Relaxed structures from a DFT study of Te on Sb's site at the Sb core of the 30° Shockley partial in GaSb (F-43m)

They can include metastable forms and reference structures, such as a clean host or a free molecule. Learned potentials proposed many of the starting structures, and made any amorphous part.

The defect in the dipole's cell (Ga288Sb287Te), relaxed in r2SCAN:
576
Lattice="23.1983 -21.2788 1.0439 21.9976 21.2788 -0.9209 0 0 17.3492" pbc="T T T"
Sb 13.519 10.177 -0.386
Ga 31.081 11.092 -0.315
Sb 18.602 6.634 -0.197
Sb 26.133 6.631 -0.164
Ga 21.112 7.511 -0.162
Ga 28.628 7.517 -0.222
Sb 21.088 10.169 -0.176
Sb 28.598 10.172 -0.228
Ga 16.042 11.052 -0.248
Ga 23.595 11.051 -0.172
Sb 16.069 13.717 -0.217
Ga 26.104 14.599 -0.17
Sb 23.71 3.087 -0.078
Ga 18.662 3.977 -0.125
Ga 26.203 3.976 -0.105
Sb 23.602 13.71 -0.134
Ga 18.591 14.594 -0.143
Sb 18.657 17.253 -0.052
Sb 26.143 17.256 -0.087
Ga 16.354 0.439 0.047
Ga 21.178 18.152 -0.024
Sb 13.884 -0.473 0.121
Ga 23.831 0.433 0.054
Ga 14.014 -3.121 0.287
Ga 29.067 -3.097 0.266
Sb 31.694 -7.508 0.436
Sb 34.226 -3.88 0.435
Ga 11.577 -6.684 0.473
Ga 34.211 -6.567 0.537
Sb 11.551 -4.044 0.457
Sb 9.079 -7.551 0.636
Ga 6.644 -3.127 0.758
Ga 36.771 -3.039 0.932
Sb 6.784 -0.457 0.932
Ga 4.317 0.462 1.021
Sb 44.576 -0.46 1.199
Ga 42.106 0.447 1.26
Sb 4.585 3.114 1.306
Sb 36.932 -0.394 1.414
Ga 7.143 3.97 1.378
Sb 7.191 6.637 1.488
Ga 37.317 4.056 1.625
Sb 37.357 6.695 1.662
Ga 9.725 7.491 1.69
Sb 12.333 3.029 1.84
Sb 34.832 3.221 1.828
Ga 32.363 7.577 1.798
Sb 32.341 10.217 1.824
Ga 12.257 11.093 1.755
Sb 14.803 6.622 1.865
Sb 29.889 6.643 1.937
Sb 17.309 10.171 1.935
Ga 14.848 3.956 1.951
Ga 29.949 3.986 2.006
Sb 22.374 6.627 2.015
Ga 17.322 7.508 1.957
Ga 24.876 7.509 2.006
Sb 24.846 10.164 1.994
Ga 27.345 11.049 1.951
Ga 19.825 11.051 1.989
Sb 19.843 13.712 2.028
Sb 27.338 13.702 1.986
Ga 22.355 14.598 2.045
Te 10.253 -0.632 2.133
Sb 32.52 -0.437 2.131
Sb 19.938 3.091 2.066
Sb 27.465 3.091 2.066
Ga 22.441 3.971 2.078
Sb 22.411 17.257 2.135
Ga 24.922 18.158 2.107
Sb 25.133 -0.454 2.211
Ga 20.07 0.439 2.229
Ga 27.624 0.436 2.169
Sb 17.575 -0.446 2.26
Ga 12.676 0.418 2.306
Sb 20.262 -18.166 2.387
Ga 22.767 -17.267 2.353
Sb 22.837 -14.612 2.436
Ga 25.349 -13.726 2.448
Ga 22.834 -6.642 2.441
Sb 22.772 -3.987 2.369
Ga 17.74 -3.098 2.386
Ga 25.275 -3.107 2.375
Ga 17.851 -13.706 2.497
Sb 17.856 -11.056 2.52
Sb 25.373 -11.068 2.477
Ga 20.355 -10.176 2.475
Ga 27.89 -10.193 2.525
Sb 20.332 -7.522 2.454
Sb 27.881 -7.532 2.496
Ga 15.307 -6.648 2.526
Sb 15.256 -3.995 2.464
Sb 30.354 -3.982 2.478
Ga 32.862 -3.055 2.531
Ga 12.84 -10.176 2.642
Ga 30.396 -6.643 2.578
Sb 32.945 -11.105 2.689
Sb 12.811 -7.525 2.652
Sb 35.477 -7.504 2.742
Ga 10.329 -3.224 2.677
Ga 34.807 0.708 2.664
Ga 7.835 -6.696 2.833
Sb 7.836 -4.051 2.904
Ga 38.008 -6.656 2.984
Sb 38.063 -3.994 3.075
Ga 40.611 -3.13 3.169
Sb 3.092 -0.452 3.196
Ga 8.027 0.453 3.154
Ga 0.607 0.451 3.277
Sb 40.879 -0.475 3.41
Ga 38.414 0.391 3.515
Sb 8.425 3.073 3.564
Sb 38.54 3.082 3.736
Ga 36.109 7.578 3.84
Ga 10.998 3.879 3.942
Sb 10.992 6.571 3.901
Ga 33.627 4.177 3.987
Sb 33.59 6.785 3.979
Ga 13.512 7.494 4.008
Sb 13.516 10.176 3.953
Ga 31.095 11.062 4.022
Sb 18.596 6.628 4.142
Ga 28.635 7.522 4.112
Sb 28.599 10.173 4.109
Ga 16.038 11.057 4.091
Sb 16.06 13.726 4.124
Sb 16.147 3.084 4.162
Sb 31.21 3.095 4.158
Ga 18.66 3.97 4.215
Ga 26.204 3.971 4.23
Sb 26.141 6.627 4.17
Ga 21.107 7.507 4.175
Sb 21.086 10.165 4.16
Ga 23.593 11.05 4.166
Sb 23.602 13.708 4.203
Ga 18.584 14.596 4.2
Ga 26.107 14.595 4.174
Ga 31.279 0.412 4.309
Sb 23.713 3.087 4.255
Sb 18.642 17.256 4.298
Sb 26.147 17.254 4.257
Ga 21.163 18.153 4.317
Sb 28.811 -0.456 4.39
Sb 21.38 -0.449 4.384
Ga 16.292 0.437 4.422
Ga 23.87 0.434 4.367
Sb 24.006 -18.162 4.514
Ga 26.532 -17.269 4.526
Ga 21.506 -3.102 4.524
Ga 19.022 -17.272 4.572
Sb 19.087 -14.615 4.646
Sb 26.603 -14.61 4.618
Ga 21.588 -13.726 4.611
Sb 21.605 -11.068 4.64
Ga 24.111 -10.186 4.641
Sb 24.094 -7.529 4.619
Ga 26.605 -6.654 4.649
Ga 19.074 -6.642 4.62
Sb 19.014 -3.988 4.551
Sb 26.548 -3.998 4.566
Ga 14.011 -3.128 4.645
Ga 29.053 -3.102 4.609
Sb 13.794 -0.48 4.558
Ga 29.129 -13.734 4.688
Sb 29.161 -11.068 4.709
Ga 16.604 -10.176 4.696
Sb 16.579 -7.527 4.679
Sb 14.111 -11.063 4.778
Ga 31.686 -10.185 4.83
Sb 31.699 -7.506 4.772
Ga 11.555 -6.65 4.845
Sb 34.244 -3.883 4.769
Ga 34.218 -6.569 4.871
Sb 11.528 -3.987 4.89
Sb 9.076 -7.57 4.983
Ga 6.656 -3.148 5.127
Ga 36.812 -3.082 5.247
Ga 34.891 0.703 5.177
Sb 6.848 -0.485 5.324
Ga 4.371 0.455 5.371
Sb 44.524 -0.457 5.548
Ga 42.041 0.447 5.634
Sb 4.589 3.112 5.647
Sb 37.171 -0.464 5.697
Ga 7.135 3.98 5.724
Sb 7.189 6.644 5.822
Ga 37.342 4.063 5.912
Sb 37.365 6.699 5.982
Ga 9.724 7.494 6.032
Sb 34.872 3.201 6.076
Ga 12.255 11.095 6.093
Sb 12.318 3.017 6.2
Sb 14.796 6.613 6.208
Ga 32.355 7.58 6.185
Sb 32.341 10.215 6.187
Ga 14.843 3.944 6.297
Ga 29.94 3.987 6.305
Sb 22.377 6.626 6.349
Sb 29.882 6.642 6.276
Ga 17.317 7.502 6.295
Ga 24.878 7.505 6.338
Sb 17.306 10.165 6.269
Sb 24.842 10.159 6.33
Ga 19.823 11.044 6.325
Ga 27.341 11.037 6.292
Sb 27.328 13.687 6.332
Sb 32.743 -0.379 6.414
Sb 19.948 3.091 6.4
Sb 27.458 3.089 6.406
Ga 22.448 3.971 6.414
Sb 19.843 13.704 6.362
Ga 22.353 14.593 6.38
Ga 24.913 18.156 6.446
Ga 20.123 0.44 6.535
Ga 27.577 0.434 6.546
Sb 22.407 17.252 6.466
Sb 17.645 -0.457 6.554
Sb 25.101 -0.459 6.567
Sb 20.25 -18.166 6.728
Ga 22.76 -17.267 6.693
Sb 22.77 -3.99 6.706
Ga 17.76 -3.11 6.715
Ga 25.271 -3.111 6.713
Sb 22.832 -14.61 6.774
Ga 17.858 -13.704 6.826
Ga 25.346 -13.723 6.786
Sb 25.374 -11.063 6.815
Ga 20.356 -10.177 6.811
Sb 20.331 -7.524 6.791
Sb 27.89 -7.522 6.834
Ga 22.832 -6.644 6.779
Sb 15.282 -4.014 6.798
Sb 30.377 -3.959 6.81
Ga 12.546 0.406 6.767
Sb 17.858 -11.056 6.854
Ga 27.893 -10.185 6.867
Ga 15.326 -6.665 6.857
Ga 30.409 -6.626 6.912
Ga 32.891 -3.016 6.853
Sb 32.943 -11.103 7.027
Ga 12.853 -10.223 6.96
Sb 12.844 -7.586 6.954
Sb 35.471 -7.503 7.083
Ga 7.824 -6.721 7.178
Ga 10.306 -3.242 7.155
Ga 38 -6.652 7.334
Sb 7.82 -4.083 7.276
Sb 38.042 -3.988 7.44
Ga 40.584 -3.115 7.516
Sb 3.077 -0.452 7.508
Ga 0.609 0.457 7.581
Ga 7.944 0.469 7.569
Sb 10.296 -0.669 7.823
Sb 40.759 -0.45 7.792
Ga 38.272 0.487 7.944
Sb 8.391 3.086 7.915
Sb 38.506 3.147 8.085
Sb 10.985 6.575 8.243
Ga 36.116 7.551 8.175
Ga 10.978 3.886 8.289
Ga 33.641 4.009 8.3
Sb 33.627 6.665 8.306
Ga 13.508 7.496 8.347
Sb 13.515 10.176 8.289
Sb 28.595 10.159 8.449
Ga 16.04 11.05 8.427
Ga 31.078 11.072 8.365
Sb 16.171 3.083 8.498
Sb 31.175 3.12 8.485
Ga 18.673 3.98 8.549
Sb 18.605 6.635 8.478
Sb 26.132 6.626 8.51
Ga 21.114 7.511 8.512
Ga 28.626 7.508 8.453
Sb 21.086 10.167 8.498
Ga 23.592 11.048 8.504
Sb 16.066 13.715 8.457
Sb 23.594 13.705 8.544
Ga 18.587 14.593 8.53
Ga 26.095 14.592 8.515
Ga 31.401 0.476 8.557
Sb 23.713 3.085 8.595
Ga 26.204 3.973 8.569
Sb 26.123 17.247 8.599
Sb 18.649 17.252 8.621
Ga 21.167 18.152 8.648
Sb 21.364 -0.452 8.731
Sb 28.908 -0.447 8.69
Ga 16.453 0.442 8.727
Ga 23.846 0.431 8.718
Sb 24.007 -18.161 8.849
Sb 14.008 -0.487 8.82
Ga 19.015 -17.266 8.915
Ga 26.531 -17.265 8.866
Sb 19.017 -3.994 8.891
Sb 26.555 -3.988 8.902
Ga 21.507 -3.105 8.863
Ga 29.066 -3.098 8.94
Sb 19.08 -14.608 8.987
Sb 26.602 -14.608 8.953
Ga 21.583 -13.723 8.95
Ga 29.131 -13.741 9.031
Sb 21.605 -11.065 8.978
Sb 29.16 -11.073 9.049
Ga 16.601 -10.191 9.034
Ga 24.112 -10.182 8.979
Sb 16.58 -7.541 9.02
Sb 24.098 -7.524 8.956
Ga 19.072 -6.648 8.959
Ga 26.61 -6.647 8.985
Ga 14.037 -3.15 8.974
Sb 14.108 -11.085 9.118
Sb 31.693 -7.505 9.112
Sb 34.226 -3.878 9.11
Ga 31.683 -10.184 9.168
Ga 11.613 -6.823 9.168
Ga 34.21 -6.565 9.212
Sb 11.624 -4.212 9.189
Sb 9.081 -7.577 9.323
Ga 6.614 -3.124 9.466
Ga 36.772 -3.037 9.605
Sb 6.652 -0.453 9.667
Ga 4.214 0.475 9.737
Sb 44.558 -0.459 9.858
Ga 42.092 0.449 9.925
Sb 4.568 3.117 9.995
Sb 36.935 -0.391 10.086
Ga 7.133 3.97 10.091
Sb 7.184 6.636 10.173
Ga 37.317 4.058 10.3
Sb 37.355 6.697 10.339
Ga 9.72 7.494 10.376
Ga 12.255 11.094 10.43
Sb 12.362 3.033 10.516
Sb 34.831 3.221 10.503
Sb 14.812 6.629 10.54
Ga 32.362 7.565 10.474
Sb 32.345 10.202 10.501
Ga 14.868 3.967 10.627
Sb 29.887 6.635 10.612
Ga 17.328 7.514 10.631
Sb 17.31 10.174 10.609
Ga 27.343 11.043 10.626
Sb 19.95 3.092 10.739
Sb 27.463 3.088 10.742
Ga 29.947 3.98 10.681
Sb 22.378 6.628 10.689
Ga 24.878 7.508 10.68
Sb 24.845 10.162 10.669
Ga 19.825 11.052 10.664
Sb 19.836 13.711 10.703
Sb 27.337 13.694 10.663
Ga 22.346 14.595 10.721
Sb 10.361 -0.685 10.796
Sb 32.519 -0.436 10.807
Ga 27.621 0.434 10.845
Ga 22.448 3.973 10.751
Sb 22.392 17.253 10.81
Ga 24.895 18.153 10.788
Sb 17.663 -0.456 10.923
Sb 25.13 -0.454 10.888
Ga 20.133 0.443 10.896
Ga 22.761 -17.264 11.028
Sb 22.773 -3.987 11.045
Ga 12.748 0.423 10.954
Sb 20.256 -18.165 11.06
Sb 22.833 -14.609 11.11
Ga 25.345 -13.724 11.124
Sb 20.332 -7.523 11.131
Ga 22.833 -6.642 11.117
Sb 15.291 -4.017 11.14
Ga 17.767 -3.11 11.056
Ga 25.275 -3.108 11.05
Ga 17.85 -13.708 11.172
Sb 17.855 -11.058 11.198
Sb 25.37 -11.066 11.153
Ga 20.354 -10.177 11.15
Ga 27.888 -10.192 11.205
Sb 27.879 -7.531 11.173
Ga 15.329 -6.669 11.197
Sb 30.352 -3.981 11.154
Ga 32.861 -3.054 11.206
Ga 12.864 -10.251 11.317
Sb 12.863 -7.623 11.328
Ga 30.394 -6.642 11.254
Ga 10.362 -3.288 11.325
Ga 34.808 0.708 11.34
Sb 32.942 -11.103 11.365
Sb 35.475 -7.503 11.416
Ga 7.831 -6.697 11.511
Sb 7.846 -4.057 11.584
Ga 38.007 -6.656 11.658
Sb 38.061 -3.993 11.749
Ga 40.608 -3.128 11.844
Ga 8.075 0.405 11.791
Sb 2.997 -0.456 11.883
Ga 0.538 0.458 11.954
Sb 40.88 -0.473 12.085
Ga 38.414 0.393 12.191
Sb 8.445 3.037 12.241
Sb 38.537 3.085 12.413
Ga 36.113 7.569 12.529
Ga 11.013 3.871 12.619
Sb 10.998 6.565 12.572
Sb 13.517 10.178 12.626
Ga 33.627 4.175 12.664
Sb 33.591 6.782 12.658
Ga 13.514 7.498 12.681
Ga 31.094 11.06 12.694
Sb 16.167 3.088 12.834
Sb 31.209 3.094 12.835
Sb 18.605 6.635 12.815
Sb 26.141 6.626 12.846
Ga 21.113 7.512 12.849
Ga 28.635 7.519 12.787
Sb 21.088 10.168 12.834
Sb 28.6 10.169 12.783
Ga 16.039 11.06 12.766
Ga 23.594 11.051 12.84
Sb 16.058 13.727 12.799
Ga 26.102 14.599 12.844
Sb 23.712 3.087 12.932
Ga 18.67 3.979 12.886
Ga 26.203 3.971 12.906
Sb 23.601 13.708 12.877
Ga 18.582 14.597 12.876
Sb 26.146 17.254 12.922
Ga 31.277 0.411 12.986
Sb 18.637 17.256 12.975
Ga 21.156 18.153 12.996
Sb 28.807 -0.455 13.068
Sb 21.387 -0.448 13.077
Ga 16.385 0.441 13.057
Ga 23.874 0.435 13.052
Sb 23.993 -18.16 13.191
Ga 19.019 -17.271 13.249
Ga 26.52 -17.261 13.211
Sb 19.019 -3.988 13.235
Sb 26.545 -3.996 13.244
Ga 21.51 -3.102 13.204
Sb 13.925 -0.466 13.167
Sb 19.084 -14.613 13.324
Sb 26.597 -14.605 13.296
Ga 21.585 -13.724 13.288
Sb 21.602 -11.066 13.318
Ga 24.109 -10.184 13.318
Sb 24.091 -7.527 13.296
Ga 26.602 -6.652 13.326
Ga 19.076 -6.642 13.301
Ga 14.017 -3.126 13.289
Ga 29.051 -3.101 13.286
Ga 29.128 -13.74 13.375
Sb 29.16 -11.071 13.388
Ga 16.606 -10.177 13.377
Sb 16.583 -7.529 13.365
Sb 31.698 -7.506 13.448
Sb 34.244 -3.882 13.444
Sb 14.117 -11.076 13.479
Ga 31.685 -10.185 13.507
Ga 11.594 -6.726 13.482
Ga 34.218 -6.569 13.546
Sb 11.574 -4.096 13.508
Sb 9.089 -7.575 13.649
Ga 6.642 -3.108 13.783
Ga 36.812 -3.082 13.923
Ga 34.893 0.702 13.853
Sb 6.769 -0.448 13.962
Ga 4.307 0.457 14.019
Sb 44.506 -0.457 14.241
Ga 42.027 0.447 14.32
Sb 4.584 3.107 14.317
Sb 37.175 -0.464 14.374
Ga 7.153 3.939 14.404
Sb 7.196 6.615 14.498
Ga 37.343 4.062 14.595
Sb 37.365 6.699 14.672
Ga 9.726 7.486 14.704
Sb 10.218 -0.627 14.835
Sb 34.873 3.2 14.754
Ga 12.255 11.093 14.768
Sb 12.357 3.015 14.855
Sb 14.809 6.627 14.876
Ga 32.355 7.584 14.861
Sb 17.312 10.173 14.943
Sb 32.341 10.221 14.862
Ga 14.853 3.963 14.963
Ga 29.94 3.989 14.981
Sb 22.378 6.628 15.025
Sb 29.882 6.645 14.952
Ga 17.325 7.513 14.967
Ga 24.879 7.509 15.013
Sb 24.846 10.163 15.004
Ga 19.827 11.049 15
Ga 27.345 11.047 14.962
Sb 19.846 13.708 15.037
Sb 27.339 13.699 14.996
Sb 32.744 -0.379 15.089
Sb 19.946 3.093 15.078
Sb 27.457 3.09 15.082
Ga 22.446 3.973 15.09
Ga 22.355 14.596 15.054
Sb 22.412 17.254 15.14
Ga 24.919 18.157 15.112
Sb 17.631 -0.449 15.249
Ga 20.112 0.442 15.227
Ga 27.574 0.436 15.227
Sb 25.097 -0.457 15.253
Ga 12.57 0.376 15.295
Sb 20.246 -18.166 15.405
Ga 22.754 -17.266 15.372
Sb 22.767 -3.988 15.388
Ga 17.752 -3.102 15.392
Ga 25.268 -3.109 15.392
Sb 22.83 -14.609 15.451
Ga 17.857 -13.702 15.506
Ga 25.343 -13.721 15.464
Sb 17.856 -11.053 15.538
Sb 25.373 -11.062 15.49
Ga 20.355 -10.174 15.491
Ga 27.892 -10.184 15.542
Sb 20.328 -7.521 15.475
Sb 27.89 -7.521 15.508
Ga 15.318 -6.65 15.533
Ga 22.829 -6.642 15.458
Sb 15.27 -3.998 15.466
Sb 30.377 -3.959 15.485
Ga 32.891 -3.016 15.529
Ga 30.409 -6.626 15.587
Sb 32.944 -11.109 15.7
Ga 12.851 -10.206 15.655
Sb 12.836 -7.566 15.651
Ga 10.317 -3.106 15.66
Sb 35.471 -7.505 15.758
Ga 7.833 -6.688 15.834
Sb 7.855 -4.05 15.908
Ga 38 -6.653 16.01
Sb 38.042 -3.988 16.117
Ga 40.585 -3.117 16.195
Sb 3.078 -0.453 16.185
Ga 8.192 0.386 16.168
Ga 0.612 0.455 16.269
Sb 40.76 -0.453 16.48
Ga 38.273 0.483 16.625
Sb 8.429 3.04 16.587
Sb 38.509 3.142 16.764
Ga 10.987 3.88 16.931
Sb 10.998 6.57 16.91
Ga 36.111 7.567 16.861
Ga 33.642 4.013 16.975
Sb 33.626 6.67 16.982
Ga 13.514 7.499 17.016
Ga 31.403 0.478 17.231
Sb 16.157 3.087 17.169
Sb 31.176 3.122 17.16
Sb 21.343 -0.449 17.424
Sb 28.912 -0.446 17.365
Sb 24.01 -18.161 17.521
Ga 26.535 -17.265 17.533
Ga 21.495 -3.102 17.543
Ga 19.016 -17.267 17.593
Sb 26.605 -14.608 17.627
Ga 21.584 -13.724 17.628
Sb 24.099 -7.524 17.632
Ga 19.063 -6.64 17.64
Sb 19.001 -3.985 17.573
Sb 26.556 -3.987 17.578
Sb 19.081 -14.609 17.664
Ga 29.136 -13.746 17.696
Sb 21.606 -11.066 17.654
Sb 29.163 -11.076 17.719
Ga 16.595 -10.178 17.714
Ga 24.113 -10.182 17.655
Sb 16.566 -7.525 17.701
Ga 26.611 -6.646 17.66
Sb 14.099 -11.063 17.813
Ga 31.685 -10.187 17.84
